Simulation summary

We ran PBE on monoclinic Sn₂Ge₂STe₃ (Cm) (+1% isotropic strain within the (010) plane) and found that its unit cell dimension a is 7.772 angstrom, its unit-cell edge length b is 4.255 angstrom, its unit cell dimension c is 14.43 angstrom, its mass per unit volume is 5.672 g/cc, its average nearest-neighbor distance is 2.828 angstrom and its minimum first-shell distance around Sn is 2.768 angstrom.